DFT results

crystal, case, theory, remark, "reaction energy per molecule (from the uncoated surface and the gas, negative if favourable) [eV]"
"hydroxylated rutile SnO2(110), with 4.7 terminal OH and 4.7 bridging OH per nm²", "ordered monolayer of the silanetriol C6H8O3Si (O-H* + R-Si(OH)3 → O-Si(OH)2R* + H2O, R = phenyl), 4.66 × 10¹⁴ molecules/cm², 2 per cell", r2SCAN+rVV10 on rev-vdW-DF2 geometries, not checked against measurements; sensitive to the slab's thickness; the silanes aren't cross-linked; includes a rearrangement of the surface, -0.55
clean wurtzite ZnO(10-10) slab, "ordered monolayer of the phosphonic acid C10H6F17O3P (R-PO(OH)2 → RPO3H* + H*, R = 1H,1H,2H,2H-perfluorodecyl, H* on a surface anion), 2.39 × 10¹⁴ molecules/cm², 2 per cell", BEEF-vdW on rev-vdW-DF2 geometries, not checked against measurements, -3.76